Computed values

compound & space group & method & average nearest-neighbor distance for bromine atoms [angstrom] \\
\hline
triclinic ordered ZrBr$_{2.5}$Cl$_{1.5}$ & P1 & PBE+D3(BJ) & 2.549 \\
orthorhombic Br$_{2}$ClCs$_{2}$I$_{3}$Sn & Fmm2 & DFT (PBE) & 2.675 \\
monoclinic titanium tetrabromide (TiBr$_{4}$) & P2/c & PBE+D3(BJ) & 2.436 \\
triclinic ordered LaB$_{2}$O$_{4}$Br$_{0.5}$Cl$_{0.5}$ & P1 & DFT (r2SCAN) & 2.905 \\